According to PBE+D3(BJ), 2H beta-gallium selenide ((0001) in-plane biaxial strain of +1.6%) has an elastic strain energy of 3.657 meV/atom. According to PBEsol+D3, Ge3 N8 Si3 (R3) has a conduction-band effective mass of 0.37 m₀. At the PET-OMAD-S (machine-learned potential) level, Al1 Sb1 Ta6 (Pm-3) (remark: without LO-TO splitting) shows a maximum zone-center phonon frequency (no LO-TO splitting) of 274 cm^-1. According to PBE+U, F1 Gd1 Mo1 O4 (P2_1/c) has an E_f of -3.02 eV atom⁻¹. According to DFT-PBE, C2 Fe1 Li1 O6 (R32) (remark: doubtful) has a theoretical band-gap energy of 0.49 eV. According to DFT-r2SCAN, CaIn2Si2 (P4mm) has a cell volume per atom of 27.9 Å³ per atom. According to DFT (LDA), Au (Im-3m) (remark: doubtful) has an electronic density of states near the Fermi level (within about 0.2 eV) of 0.276 states/eV per atom. According to DFT (LDA), Al2 S1 Se1 (P-6m2) ((0001) in-plane biaxial strain of +4.5%) has a theoretical smallest direct gap of 1.237 eV. At the PET-OMat-S (machine-learned potential) level, cubic perovskite calcium manganite shows a cell volume per atom of 11.0 Å³ per atom. According to PBE+D3, Al3 As2 P1 (P3m1) (sheared by +3% between the [11-20] and [0001] axes) has a hole eff. mass (directional harmonic avg.) of 0.276 m₀. Experimentally, unstrained C (diamond, Fd-3m) has an electron mass of 0.386 m_e (single crystal, conductivity, time-resolved cyclotron resonance). At the DFT-PBE level, lonsdaleite (carbon) ((0001) in-plane biaxial strain of -0.8%) shows a conduction-band effective mass of 0.38 m₀. According to PET-MAD-S 1.6 (machine-learned potential), In4GaP3As2 (R3m) (-1.2% biaxial strain in the (0001) plane) has a cell volume per atom of 25.2 Å³ per atom. At the DFT-PBE level, Ba2SbI (P4/mmm) (+0.8% biaxial strain in the (001) plane) shows a cell volume per atom of 45.8 Å³ per atom. According to PET-MAD-S 1.6+D3(BJ) (machine-learned potential), CdS (P63mc) (+1.5% biaxial strain in the (10-10) plane) has an elastic strain energy of 2.521 meV/atom and a mean in-plane normal stress in the tension-positive convention of 1.064 GPa. According to DFT-PBEsol, Hg1 S1 Te1 Zn1 (P3m1) (remark: without LO-TO splitting) has a maximum zone-center phonon frequency (no LO-TO splitting) of 259 cm^-1. At the rigid-ion Morse (force field) level, Ba2 O6 Sn1 Zr1 (P4/mmm) shows a stiffness matrix element C44 of 89.41 GPa, a VRH Poisson's ratio of 0.254, a longitudinal sound velocity vl (polycrystalline) of 6.659 km/s, an isotropic aggregate VS of 3.824 km/s and a Debye characteristic temperature from elastic data of 519.6 K.